With DFT-HSE06, we obtain for cubic RuFeIrSi (110) in F-43m, no. 216 (thickness t = 4.2 Å) a density of states within about 0.2 eV of the Fermi level of 0.343 states/eV per atom, a spin polarisation near the Fermi level of -1.11 % and a largest spin moment on one atom of 3.618 μB.
With DFT-HSE06, we obtain for Pb replacing In (Pb_In) in cubic Pd₇In in Fm-3m, no. 225 (on 1 of 4 sublattice sites) a substitution energy of 0.55 eV.
With r²SCAN+rVV10, we obtain for a neutral Se-site vacancy (V_Se) (next to 2 Ni and 1 Rh) in trigonal RhNi₃Se₈ in P-3m1, no. 164 (periodic cell with 36 atoms) a density of states within about 0.4 eV of the Fermi level of 0.377 states/eV per atom.
With DFT-r2SCAN, we obtain for monoclinic Ir₃Rh₃Co₁₀ in C2, no. 5 a volume of 12.4 Å³/atom.
Calculations on rhombohedral Zr₃O₂ in R-3c, no. 167 with MS-PBEl (remark: doubtful: it includes the strain energy of another functional's geometry) yield an energy of formation of -2.08 eV/atom.
With r²SCAN+D3(BJ), we obtain for a two-dimensional (2D) nanosheet of rhombohedral LaAuSTe in R-3m, no. 166 (1 ML) a cleavage energy of 0.38 J/m2.
With HISS, we obtain for HfSnS3Se in P-1 a theoretical widest gap near the Fermi level of 1.535 eV and a theoretical gap between filled and empty levels of 1.535 eV.
With DFT (LDA), we obtain for β-SrHN (010) (thickness t = 9.7 Å) an electron affinity of 1.12 eV.